Within LAK on r2SCAN geometries, an In atom (neighbours O at 2.07, 2.11, 2.22 and 2.36 Å; nearest metal Zn at 2.91 Å; 1.77 Å from the defect) with the most spin in its sphere at an O vacancy (charge +1; the missing O was bonded to 1 In and 3 Zn; nearest metals In at 1.8 Å, Zn at 2.2 Å, Zn at 2.4 Å, Zn at 2.5 Å and Ga at 3.5 Å) in a-InGaZnO4 model prepared by cooling at 270 K/ps (remark: a learned potential made the glass; it may ionize in a larger cell; this form is never the stable one in HSE06) is found to have a net s spin on the atom (in its PAW sphere) of 0.113 electrons, a net p spin on the atom (in its PAW sphere) of 0.072 electrons and a net d spin on the atom (in its PAW sphere) of 0.007 electrons.